Simulation summary

Q: What does r2SCAN+rVV10 give for MnCd4Te5 (No. 82)?
A: The net magnetic moment is 0.0 μB per atom.

Q: What does r²SCAN give for Zr3AgO (Pm-3m)?
A: The reflectance (450 nm) is 56 %, the reflectance (550 nm) is 55 %, the reflectance (633 nm) is 52 % and the reflectance (650 nm) is 52 %.